- a-InGaZnO4 (cooling rate 270 K/ps), O atom (bonded to 1 In and 2 Ga; 3.71 Å from the defect) at an O vacancy holding one H (charge +1; as H on metal; the missing O was bonded to 1 In, 1 Ga and 2 Zn; nearest metals Ga at 1.9 Å, Zn at 2.4 Å, Zn at 2.5 Å, In at 2.8 Å and Ga at 3.3 Å): r²SCAN (remark: not checked against measurements; a learned potential made the glass; without the cell's charged background, about 0.2 eV higher per unit of positive charge; with the core hole its sign may differ) initial-state O 1s binding-energy shift (relative to its element's mean in the defect-free film) 0.65 eV, initial-state O 1s binding-energy shift (relative to the same atom without the defect) -0.03 eV